crystal & symmetry & functional & remark & ratio of bulk modulus to shear modulus & longitudinal sound velocity [km/s] & transverse elastic wave velocity v$_{t}$ [km/s] & average sound velocity [km/s] & Debye temperature [K] & minimum phonon thermal conductivity [W/m-K] \\
\hline
TlZrPS$_{5}$ & P$\bar{1}$, No. 2 & r2SCAN+rVV10 & - & 1.93 & 2.83 & 1.57 & 1.75 & 177 & 0.39 \\
beta-HfMo$_{2}$O$_{8}$ & C2/c, No. 15 & r²SCAN & - & 2.22 & 5.43 & 2.88 & 3.22 & 409 & 1.1 \\
calcium yttrium magnesium selenide Ca$_{2}$YMgSe$_{4}$ & P2/m, No. 10 & r²SCAN & metallic, and in good metals electrons carry most of the heat & 1.60 & 5.08 & 2.97 & 3.29 & 339 & 0.73 \\
potassium cobalt oxide K$_{6}$Co$_{2}$O$_{7}$ & P2$_{1}$/c, No. 14 & r2SCAN+U & - & 2.04 & 4.76 & 2.59 & 2.89 & 328 & 0.80 \\
strontium germanide SrGe$_{2}$ & R$\bar{3}$m, No. 166 & r²SCAN & metallic, and in good metals electrons carry most of the heat & 1.43 & 4.48 & 2.70 & 2.98 & 300 & 0.63 \\
titanium aluminum germanide Ti$_{6}$Al$_{2}$Ge & P$\bar{6}$2m, No. 189 & r²SCAN & metallic, and in good metals electrons carry most of the heat & 1.91 & 6.72 & 3.73 & 4.15 & 483 & 1.2 \\
Nb-Pd-Al compound NbPd$_{3}$Al$_{2}$ & P4/mmm, No. 123 & r²SCAN & metallic, and in good metals electrons carry most of the heat & 2.85 & 5.57 & 2.72 & 3.06 & 371 & 1.0 \\
Nb-Mo-Ru compound Nb$_{2}$MoRu & P4/mmm, No. 123 & r²SCAN & metallic, and in good metals electrons carry most of the heat & 2.38 & 6.17 & 3.20 & 3.58 & 421 & 1.1 \\
Y-Rh-Ga compound Y$_{4}$Rh$_{3}$Ga & Pmm2, No. 25 & r²SCAN & metallic, and in good metals electrons carry most of the heat & 3.43 & 4.20 & 1.93 & 2.17 & 231 & 0.57 \\
Hf-Nb-Ir compound HfNbIr$_{6}$ & P4/mmm, No. 123 & r²SCAN & metallic, and in good metals electrons carry most of the heat & 1.61 & 5.46 & 3.18 & 3.53 & 426 & 1.1 \\
calcium nickel zinc phosphide Ca$_{3}$Ni$_{2}$Zn$_{2}$P$_{4}$ & P$\bar{3}$m1, No. 164 & r²SCAN & metallic, and in good metals electrons carry most of the heat & 1.71 & 6.06 & 3.47 & 3.86 & 437 & 1.0 \\
bismuth oxide Bi$_{13}$O$_{20}$ & I23, No. 197 & r²SCAN & - & 1.75 & 3.32 & 1.89 & 2.10 & 245 & 0.61 \\
strontium manganese cobalt arsenide SrMnCoAs$_{2}$ & I$\bar{4}$m2, No. 119 & r²SCAN & - & 2.05 & 3.98 & 2.17 & 2.42 & 263 & 0.62 \\
vanadium molybdenum silicide VMo$_{5}$Si$_{2}$ & P$\bar{4}$m2, No. 115 & r²SCAN & metallic, and in good metals electrons carry most of the heat & 1.80 & 7.24 & 4.09 & 4.55 & 559 & 1.5 \\
Y9In3N2 & P-3m1 & r²SCAN & metallic, and in good metals electrons carry most of the heat & 1.64 & 4.77 & 2.77 & 3.07 & 315 & 0.68 \\
C4H12O3P2 & C2/c & r2SCAN+rVV10 & - & 1.63 & 3.86 & 2.24 & 2.49 & 356 & 1.1 \\
Y-Co-Ga compound Y$_{2}$Co$_{3}$Ga$_{9}$ & Cmcm, No. 63 & r²SCAN & metallic, and in good metals electrons carry most of the heat & 1.60 & 5.42 & 3.17 & 3.51 & 420 & 1.1 \\
Sr3MgRh3 & Cmcm & r²SCAN & metallic, and in good metals electrons carry most of the heat & 2.18 & 3.87 & 2.06 & 2.31 & 236 & 0.53 \\
C$_{20}$H$_{28}$CuN$_{10}$O$_{8}$ & P$\bar{1}$, No. 2 & r2SCAN+rVV10 & - & 2.75 & 3.89 & 1.92 & 2.16 & 310 & 1.0 \\
calcium manganese oxide Ca$_{5}$Mn$_{4}$O$_{9}$ & Cm, No. 8 & r2SCAN+U & - & 1.91 & 7.32 & 4.06 & 4.52 & 580 & 1.6 \\
Cu$_{2}$FeAsO$_{6}$ & P1, No. 1 & r2SCAN+U & - & 2.69 & 6.72 & 3.35 & 3.76 & 522 & 1.6 \\
Ag$_{3}$(AsF$_{6}$)F$_{6}$ & P$\bar{1}$, No. 2 & r²SCAN & - & 2.07 & 2.80 & 1.52 & 1.69 & 208 & 0.56 \\
Nb2SeS3 & R-3m & r2SCAN+rVV10 & metallic, and in good metals electrons carry most of the heat & 1.81 & 4.02 & 2.27 & 2.52 & 274 & 0.63 \\
La2RhCu & Amm2 & r²SCAN & metallic, and in good metals electrons carry most of the heat & 4.16 & 3.42 & 1.46 & 1.65 & 170 & 0.42 \\